DFT results

LDA run on Ti3Mo3Cu7 [R3m] finished: atomic volume = 12.8 Å³ per atom